Calculated properties

the aqueous cleavage of the Ge-Si bond of Ge(OSiH3)(SiH3)2-SiH3 (a cluster model of SiGe under its native oxide) by F⁻, 3 further explicit waters, etchant at 1 mol/L, associative path; LC-ωPBE-D3(BJ)/SMD//B3LYP-D4 (remark: this method missed its lab check); ΔG of the reactant complex vs. separated reactants (25 °C) 17.2 kJ/mol; Gibbs free energy at 25 °C of adduct intermediate Int1 referenced to the infinitely separated reactants 26.0 kJ/mol; Gibbs energy of the 2nd intermediate with respect to the infinitely separated reactants at 25 °C (bond ruptured, new group attached to the centre) 162.9 kJ/mol; TS3 free energy referenced to the free reactants (H transfer, 25 °C) 162.8 kJ/mol; Gibbs free energy of the product complex relative to the separated reactants at 25 °C 19.8 kJ/mol
Zn-O cleavage step in wet etching of In, Ga, Zn or Sn oxide (e.g. IGZO or ITO) with aqueous HCl (cluster model Zn(OH)(H2O)2-OGa(OH)2(H2O)), explicit solvation by 3 extra waters, 1 molar etchant in preassociated form, bond from metal to entering group formed first; ωB97M-V/SMD//B3LYP-D4 (remark: this method missed its lab check; includes the metal's uptake of water; the metal may hold too few waters; forms with a further bridge, which can be much lower, were left out); ΔG of the reactant complex vs. separated reactants (25 °C) -66.9 kJ/mol; Gibbs free energy of the first transition state (Zn-Cl bond formation) relative to the separated reactants at 25 °C -50.4 kJ/mol; relative free energy of the pre-cleavage intermediate carrying a new non-aqua ligand on the metal (25 °C, sum of isolated reactants set to zero) -81.1 kJ/mol; free energy of the second transition state (Zn–O bond breaking) relative to the isolated reactants at 25 °C -62.3 kJ/mol; Gibbs free energy of the product complex relative to the separated reactants at 25 °C -75.8 kJ/mol
Si–Ge bond-breaking reaction of the SiGe model cluster Si(GeH3)(OH)2-GeH3 with HF and HCl in water, 3 additional explicit water molecules, 1 M preassociated etchant, associative pathway; r²SCAN-D4/SMD//B3LYP-D4 (remark: this method missed its lab check); ΔG of the reactant complex vs. separated reactants (25 °C) 12.6 kJ/mol; activation free energy ΔG‡ from the isolated reactants to TS1 at 25 °C (H transfer with formation of the Si-F bond) 61.7 kJ/mol; Gibbs free energy at 25 °C of adduct intermediate Int1 referenced to the infinitely separated reactants 50.6 kJ/mol; free energy of the second transition state (Si–Ge bond breaking) relative to the isolated reactants at 25 °C 69.0 kJ/mol; Gibbs energy of the 2nd intermediate with respect to the infinitely separated reactants at 25 °C (bond ruptured, new group attached to the centre) 52.0 kJ/mol; Gibbs free energy of the product complex relative to the separated reactants at 25 °C -89.3 kJ/mol
the aqueous cleavage of the B-F bond of [BF3-F]⁻ by water, 3 further explicit waters, in pure water, direct path with no adduct; LC-ωPBE-D3(BJ)/SMD//B3LYP-D4 (remark: this method missed its lab check); ΔG of the reactant complex vs. separated reactants (25 °C) 24.8 kJ/mol; ΔG‡ relative to separated reactants (B-O forming, B-F breaking, 25 °C) 142.5 kJ/mol; Gibbs free energy of the product complex relative to the separated reactants at 25 °C 41.2 kJ/mol
breaking of the Y-O bond in a cluster model of Y2O3, Y(OH)F(H2O)-OY(OH)2(H2O), by HF with H3O⁺ participation in the aqueous phase, explicit solvation by 3 extra waters, 1 molar etchant in preassociated form, bond from metal to entering group formed first; ωB97M-V/C-PCM//B3LYP-D4 (remark: this method missed its lab check; includes the metal's uptake of water; the metal may hold too few waters; forms with a further bridge, which can be much lower, were left out); ΔG of the reactant complex vs. separated reactants (25 °C) -219.7 kJ/mol; Gibbs free energy of the first transition state (Y-F bond formation) relative to the separated reactants at 25 °C -228.4 kJ/mol; relative free energy of the pre-cleavage intermediate carrying a new non-aqua ligand on the metal (25 °C, sum of isolated reactants set to zero) -295.2 kJ/mol; Gibbs free energy of the product complex relative to the separated reactants at 25 °C -224.0 kJ/mol
acid hydrolysis of the Si–Cl bond in SiH3-Cl by aqueous H3O⁺, 1 M etchant, 3 more waters treated explicitly, associative channel; r²SCAN-D4/SMD//B3LYP-D4 (remark: this method missed its lab check; probably too high, as the hydronium must stay beside the bond); ΔG of the reactant complex vs. separated reactants (25 °C) 33.4 kJ/mol; G(adduct intermediate) − G(separated reactants) at 25 °C 50.6 kJ/mol; relative Gibbs energy of TS2 (Si-Cl cleavage and H transfer, 25 °C, separated reactants = 0) 55.3 kJ/mol; Gibbs free energy of the product complex relative to the separated reactants at 25 °C 37.7 kJ/mol
aqueous oxidation of the Si-Si bond of SiH-Si across the dimer of a nine-atom cage cut from Si(100) and capped with H (a cluster model of silicon) by HO2⁻, reactants plus 3 explicit H2O, etchant conc. 1 M, multistep oxidative route; LC-ωPBE-D3(BJ)/SMD//B3LYP-D4 (remark: this method missed its lab check); ΔG of the reactant complex vs. separated reactants (25 °C) 20.6 kJ/mol; Gibbs free energy of the first transition state (Si-O bond formation) relative to the separated reactants at 25 °C 38.3 kJ/mol; ΔG (separated reactants → intermediate, bond uncleaved, T = 25 °C) 31.6 kJ/mol; G_rel of TS2 (Si–O formation, Si–Si and O–O scission, 25 °C, zero at isolated reactants) 69.0 kJ/mol; Gibbs free energy of the product complex relative to the separated reactants at 25 °C -470.6 kJ/mol
cleavage of the Si–O bond in Si(OCH3)2(CH2CH2CH3)-OCH3 by aqueous OH⁻, 1 M etchant, 3 more waters treated explicitly, associative channel; ωB97M-V/C-PCM//B3LYP-D4 (remark: this method missed its lab check); ΔG of the reactant complex vs. separated reactants (25 °C) 40.5 kJ/mol; Gibbs free energy of the first transition state (Si-O bond formation) relative to the separated reactants at 25 °C 82.1 kJ/mol; G(adduct intermediate) − G(separated reactants) at 25 °C 36.0 kJ/mol; relative Gibbs energy of TS2 (Si-O cleavage and H transfer, 25 °C, separated reactants = 0) 60.3 kJ/mol; Gibbs free energy of the product complex relative to the separated reactants at 25 °C -3.3 kJ/mol